Computed values

tetragonal BaCa3Pd in I4mm, No. 107 by LDA (remark: doubtful: it includes the strain energy of another functional's geometry) → E_form -0.27 eV/atom
W2Al in I4/mcm by r2SCAN → room-temperature resistivity 48.8 μΩ·cm
monoclinic YNbS4 in P2/c, No. 13 by sX-LDA → calculated energy band gap 1.15 eV
cubic ScCu4Au in F-43m, No. 216 by PBEsol → mean density of states in a window of roughly ±0.2 eV centred on EF 0.591 states/eV per atom, modulus of rigidity (Hill average) 53.90 GPa, modulus of elasticity (Hill average) 144.4 GPa, stiffness matrix element C11 218.8 GPa, stiffness matrix element C12 116.1 GPa, stiffness matrix element C44 55.68 GPa
tetragonal CsAgS in P4/nmm, No. 129 by PBEsol on HSE06 bands with spin–orbit coupling → directionally averaged electron mobility at 300 K 94.57 cm² V⁻¹ s⁻¹, 300 K electron mobility parallel to the basal plane 99.83 cm² V⁻¹ s⁻¹, electron mobility along the c axis at 300 K 84.06 cm² V⁻¹ s⁻¹
rhombohedral CsHgSb in R3m, No. 160 by PET-OMat-S (machine-learned potential) → wavenumber of the lowest-lying optical phonon at the Brillouin zone centre (negative if imaginary) 35.53 1/cm
rhombohedral CdZnSeTe in R3m, No. 160 by PBEsol (remark: without LO-TO splitting) → highest-frequency Γ mode without LO–TO splitting 207 1/cm
monoclinic Rb2Pb2S3 in C2/m, No. 12 by r2SCAN → volume per atom 34.0 Å³ per atom